DFT results

* Cd2ZnTe2Se (P3m1), temperature: 300: Boltzmann equation in r²SCAN+rVV10 orientation-averaged phonon thermal conductivity at room temperature from r²SCAN Boltzmann transport calculations 3.91 W/(m K), minimum over directions of the lattice thermal conductivity κl at room temperature from r2SCAN Boltzmann transport 3.35 W/(m K), κph anisotropy ratio (max/min, 300 K, r2SCAN-BTE) 1.25, mode-averaged phonon linewidth normalized by frequency at room temperature in r2SCAN with van der Waals corrections 2.6 %
* TlTiSbO6 (P312), (0001) surface: r²SCAN+U+rVV10 IP 7.6 eV